Y$_{3}$Sc$_{2}$Al$_{2}$N$_{7}$ (#160), ε$_{biax}$ = -0.5% in the (0001) plane by PBE => volume 12 Å³ per atom